{"compound": "SiH3 adsorbed on Ni/Si-terminated NiSi(111) precovered with 1.7 CH2CHCH2 per nm²", "system": "1.16 nm² cell", "method": "optB88-vdW//rev-vdW-DF2", "remark": "the same calculation in rev-vdW-DF2 missed its lab check on clean surfaces", "formation energy referenced to gas-phase SiH4 and H2 [eV]": -0.89, "change in E_ads with respect to the pristine surface (positive = less strongly bound) [eV]": -0.01}